First-principles data

Formula	Space group	System	Theory	Result	experiment
2H-tungsten(IV) selenide	-	(0001)-plane biaxial strain: -4.5%, cell clamped out of plane	GW (G0W0 from PBE)	computed electronic band gap 1.05 eV	unstrained WSe2 (P63/mmc): band gap 1.2 eV (indirect)
tantalum niobium vanadium nitride (TaNb3VN5)	R3m	-	optB88-vdW	density of states within about 0.2 eV of the Fermi energy 0.582 states/eV per atom	-